Q: What does transition-state theory on PBEsol with r2SCAN+rVV10's prefactor give for a single zinc adatom at the B-type step edge, with its triangular microfacet, on gold (111) (remark: the same calculation in r2SCAN+rVV10 missed its lab check on barriers; the prefactor is assumed, and may be tenfold off; only a scale, as the barrier is under 3 kT)?
A: The push-out rate per path for descending the step at 400 °C is 9.6e+10 s⁻¹.

Q: What does transition-state theory on PBEsol with r2SCAN+rVV10's prefactor give for a single Ru adatom at an A step (with a square microfacet) of Os(0001) (remark: the same calculation in r2SCAN+rVV10 missed its lab check on barriers; the prefactor is assumed, and may be tenfold off)?
A: The push-out rate per path for descending the step at 25 °C is 2.9e-08 s⁻¹, the push-out rate per path for descending the step at 100 °C is 0.00032 s⁻¹, the push-out rate per path for descending the step at 250 °C is 13 s⁻¹ and the push-out rate per path for descending the step at 400 °C is 4800 s⁻¹.